* theta-Al₂O₃, vacancy–Ga complex (Vac_Al–Ga_Al), defect charge -2, S = 1/2, Al positions (4 × O, d_avg = 1.77 Å) and (4 × O, d_avg = 1.77 Å), ~C1 point symmetry: DD-PBE0 on HSE06 geometries combined contribution of all aluminum atoms to the net spin magnetisation -0.01 electrons, combined contribution of all gallium atoms to the net spin magnetisation 0.00 electrons, combined contribution of all oxygen atoms to the net spin magnetisation 1.01 electrons
* wurtzite AlN (space group P63mc), O on N's site next to Sc on Al's site, charge 0, spin 1/2, about C1 symmetry: PBEsol on HSE06 geometries combined contribution of all aluminum atoms to the net spin magnetisation 0.36 electrons, combined contribution of all nitrogen atoms to the net spin magnetisation 0.25 electrons, combined contribution of all oxygen atoms to the net spin magnetisation 0.07 electrons, combined contribution of all scandium atoms to the net spin magnetisation 0.32 electrons